Calculated properties

m-phase HfO₂(001) on an amorphous SiO₂ layer, Hf atom (bonded to 7 O at 2.04 to 2.48 Å; 2.5 Å from the defect's centre; 1.5 Å into the monoclinic HfO2 from the interface) at an O vacancy (charge +2; 0.2 Å into the monoclinic HfO2 from the interface) in a stack by PBEsol ΔSCF on HSE06 geometries (remark: atoms' shifts narrowly missed their lab check; one small model of the interface; includes a wider rearrangement of the stack; atoms move off their sites; the defect has rebonded away from its first site; not converged with the cell's size; the frozen core made Hf's shifts 21% too large in test molecules) -> Hf 4f BE shift vs. the same atom without the defect 0.66 eV, initial-state term of ΔE_B(Hf 4f) relative to the same atom in the defect-free model 0.72 eV, final-state contribution to the Hf 4f core-level shift relative to the same atom without the defect -0.06 eV
monoclinic hafnium(IV) oxide in P2₁/c, substitutional C impurity at the O site neighboring a substitutional S impurity at the O site, charge -2, on the O site with 4 Hf at 2.14 to 2.25 Å and the O site with 3 Hf at 2.04 to 2.14 Å, atom: Hf with 1 C at 2.09 Å, 5 O at 2.12 to 2.27 Å and 1 S at 2.39 Å, 2.1 Å from the defect by HSE06 ΔSCF on r2SCAN geometries (remark: such values missed their lab check, which had only other elements; the frozen core may make Hf's shifts 10 to 20% too large) -> Hf 4f binding energy shift with respect to the pristine bulk -1.72 eV
amorphous HfO2 between TiN(001) electrodes with 5.2 more O per nm², Hf atom (bonded to 6 O at 1.97 to 2.33 Å and 1 N at 2.54 Å; 2.5 Å into the amorphous HfO2 from the electrode's outer plane) in a stack by PBEsol ΔSCF on r2SCAN geometries (remark: atoms' shifts narrowly missed their lab check; one small model of the interface; the stack has a lower, rebuilt form; the shift's zero is unsure by a few tenths of an eV; the frozen core made Hf's shifts 21% too large in test molecules) -> hafnium 4f binding energy minus its average over the amorphous HfO₂ region 3 to 5.5 Å away from the metal -0.41 eV, initial-state component of the Hf 4f BE shift (vs. mean BE 3–5.5 Å from the metal in a-HfO₂) -0.29 eV, final-state contribution to the Hf 4f core-level shift relative to the mean line in amorphous HfO₂ 3 to 5.5 Å from the metal -0.12 eV
amorphous HfO₂ film on amorphous Al₂O₃, Hf atom (bonded to 6 O at 1.92 to 2.23 Å; 3.0 Å from the defect's centre; 5.9 Å into the amorphous HfO2 from the interface) at interstitial H (charge +1; 4.7 Å into the amorphous HfO2 from the interface) in a stack by HSE06 ΔSCF (remark: atoms' shifts narrowly missed their lab check; one small model of the interface; the frozen core made Hf's shifts 21% too large in test molecules) -> Hf 4f BE shift vs. the same atom without the defect 0.16 eV
monoclinic hafnium zirconate (HfZrO₄) in Pc, substitutional C impurity at the O site neighboring interstitial H, polar orthorhombic phase, Hf and Zr in alternate (001) planes, charge -1, on the O site with 2 Hf at 2.12 to 2.24 Å and 2 Zr at 2.15 to 2.26 Å, atom: Hf with 6 O at 2.04 to 2.27 Å, 1 C at 2.18 Å and 1 H at 2.18 Å, 2.2 Å from the defect by PBEsol ΔSCF on r2SCAN geometries (remark: such values missed their lab check, which had only other elements; the frozen core may make Hf's shifts 10 to 20% too large) -> Hf 4f binding energy shift with respect to the pristine bulk -0.68 eV